Computed values

1. SiGe [P-6m2]: r2SCAN meta-GGA volume 21.3 Å³/atom
2. Rb4H2O2BrCl [Pm]: SevenNet-l3i5 (machine-learned potential) volume 27.0 Å³/atom
3. GaAl₃InCuS₈ [R3m]: r2SCAN meta-GGA volume 18.6 Å³/atom
4. ordered Cd₀.₂₅Hg₀.₅Zn₀.₂₅S [Cm]: HISS+SOC volume 23.6 Å³/atom
5. CsTaOCl4 [C2]: DFT (PBEsol) volume 26.9 Å³/atom
6. K2YBiS4 [P2/m], +0.75% uniaxial strain along [100]: r2SCAN+D3(BJ) volume 26.2 Å³/atom
7. V₂MoB₆ [P6/mmm]: PET-OMAD-S (machine-learned potential) volume 8.0 Å³/atom
8. ordered Zn₁.₅Cd₀.₅InPN₄ [P1]: DFT (PBEsol) volume 11.9 Å³/atom
9. RuMo₃ [Immm]: DFT-LDA volume 14.7 Å³/atom
10. Heusler AlFe₂V: DFT (PBEsol) volume 11.2 Å³/atom
11. Ba₂NBr [R3̄m]: PET-OMat-S+D3(BJ) (machine-learned potential) volume 29.2 Å³/atom
12. AuV₈ [I4/mmm], (001)-plane biaxial strain: +1%: DFT (PBEsol) volume 13.5 Å³/atom